1. AlCa$_{3}$N$_{3}$ (Cmce): DFT-r2SCAN elastic stiffness constant C$_{44}$ 77.4 GPa, elastic stiffness constant C$_{55}$ 51.1 GPa, elastic stiffness constant C$_{66}$ 13.4 GPa
2. Ag$_{4}$Si$_{2}$Y (Cmmm): DFT-r2SCAN Y 4d PDOS at E$_{F}$ (states/eV/Y atom) 0.49, Ag 4d PDOS at E$_{F}$ (states/eV/Ag atom) 0.055, Si 3p PDOS at E$_{F}$ (states/eV/Si atom) 0.32